With r2SCAN+U, we obtain for MnGa₇Mo₈O₃₂ in Fmm2, No. 42 a magnetic moment of 0.00 μB per atom.
With DFT-r2SCAN, we obtain for the (112) surface of Mg2Si5N8 in Pmn21 (remark: may be polar) a surface energy γ of 2.12 J/m^2.
Calculations on Ti8C4N3 in C2/m with DFT-r2SCAN yield a heat of formation of -1.38 eV per atom.
Calculations on PbBr4 in P21/c with r2SCAN+rVV10 yield a cell volume per atom of 35.5 Å³/atom.
With the study of adsorption in HSE06 (starting from r2SCAN's structures), we obtain for ScNi₂Ge(110) surface in Fm3̄m, No. 225 a HSE06 ΔE_ads(O) of -1.897 eV.
With DFT-r2SCAN, we obtain for the (121) surface of Ca3Au4Ga4 in Immm (remark: on (121), O next to Ca, H to Au) an energy barrier for H₂O dissociation from the molecularly adsorbed state (r²SCAN) of 0.39 eV and a H₂O dissociation TS energy (r2SCAN) of -0.523 eV.
Calculations on ZrSnO₄ in Cmmm, No. 65 with DD-r2SCANH with spin-orbit coupling yield a computed band gap of 4.90 eV.
Calculations on an Au interstitial defect (Auᵢ) in SnBrCl in Pnma, No. 62 with the study of a defect in DD-RSH-CAM (with r2SCAN+rVV10's lattice and size correction) yield an EC − ED (DD-RSH-CAM) of 1.49 eV, an EA − E_VBM of the defect (DD-RSH-CAM) of 2.44 eV and a deepest defect level from the nearest band edge (DD-RSH-CAM) of 1.49 eV.